Q: What does detailed balance with unit sticking on r²SCAN+rVV10//rev-vdW-DF2 give for SiH3Cl adsorbed on Mo(111) (remark: the same calculation in rev-vdW-DF2 missed its lab check on binding energies; some starts fell apart, so it may be short-lived)?
A: The log10 of the thermal desorption rate constant k_des in s⁻¹ at 200 °C is -7.0, the log10 of the thermal desorption rate constant k_des in s⁻¹ at 300 °C is -3.0 and the log10 of the thermal desorption rate constant k_des in s⁻¹ at 400 °C is -0.2.

Task: estimate the detailed balance with unit sticking on optB88-vdW//rev-vdW-DF2 result for the adsorbed acetylacetonato complex Zn(C2H5)(acac) on Ru(0001) (acac: acetylacetonate) (remark: the same calculation in rev-vdW-DF2 missed its lab check on binding energies).
Answer: log10 of the thermal desorption rate constant k_des in s⁻¹ at 200 °C -6.8, log10 of the thermal desorption rate constant k_des in s⁻¹ at 300 °C -2.1 and log10 of the thermal desorption rate constant k_des in s⁻¹ at 400 °C 1.2

Q: What does detailed balance with unit sticking on rev-vdW-DF2 give for SiHI3* on the Si-terminated hexagonal MoSi2(10-11) surface (remark: this method missed its lab check on binding energies)?
A: The log10 of the thermal desorption rate constant k_des in s⁻¹ at 200 °C is 10.5, the log10 of the thermal desorption rate constant k_des in s⁻¹ at 300 °C is 11.6 and the log10 of the thermal desorption rate constant k_des in s⁻¹ at 400 °C is 12.4.

Q: What does detailed balance with unit sticking on r²SCAN+rVV10//rev-vdW-DF2 give for SiBr2* on Si-terminated C54-TiSi2(111) (remark: the same calculation in rev-vdW-DF2 missed its lab check on binding energies; some starts fell apart, so it may be short-lived)?
A: The log10 of the thermal desorption rate constant k_des in s⁻¹ at 200 °C is -6.3, the log10 of the thermal desorption rate constant k_des in s⁻¹ at 300 °C is -2.3 and the log10 of the thermal desorption rate constant k_des in s⁻¹ at 400 °C is 0.5.

Q: What does detailed balance with unit sticking on optB88-vdW//rev-vdW-DF2 give for CH3CH2CH3 adsorbed on Rh(111) (remark: the same calculation in rev-vdW-DF2 missed its lab check on binding energies)?
A: The log10 of the thermal desorption rate constant k_des in s⁻¹ at 200 °C is 10.1, the log10 of the thermal desorption rate constant k_des in s⁻¹ at 300 °C is 10.9 and the log10 of the thermal desorption rate constant k_des in s⁻¹ at 400 °C is 11.5.

Task: estimate the detailed balance with unit sticking on r²SCAN+rVV10//rev-vdW-DF2 result for Al(N(CH3)2)I2 adsorbed on Al-terminated θ-CuAl2(001) (remark: the same calculation in rev-vdW-DF2 missed its lab check on binding energies).
Answer: log10 of the thermal desorption rate constant k_des in s⁻¹ at 200 °C -7.7, log10 of the thermal desorption rate constant k_des in s⁻¹ at 300 °C -3.2 and log10 of the thermal desorption rate constant k_des in s⁻¹ at 400 °C 0.0

Q: What does detailed balance with unit sticking on r²SCAN+rVV10//rev-vdW-DF2 give for Ir(cod)Cp adsorbed on Ir(211) (cod: 1,5-cyclooctadiene) (remark: the same calculation in rev-vdW-DF2 missed its lab check on binding energies)?
A: The log10 of the thermal desorption rate constant k_des in s⁻¹ at 200 °C is -9.0, the log10 of the thermal desorption rate constant k_des in s⁻¹ at 300 °C is -4.3 and the log10 of the thermal desorption rate constant k_des in s⁻¹ at 400 °C is -1.0.

Task: estimate the detailed balance with unit sticking on r²SCAN+rVV10//rev-vdW-DF2 result for adsorbed PH3 on Al/Co-terminated CoAl(110) (remark: the same calculation in rev-vdW-DF2 missed its lab check on binding energies; the slab's lower magnetic state isn't used).
Answer: log10 of the thermal desorption rate constant k_des in s⁻¹ at 200 °C -3.9, log10 of the thermal desorption rate constant k_des in s⁻¹ at 300 °C -0.6 and log10 of the thermal desorption rate constant k_des in s⁻¹ at 400 °C 1.8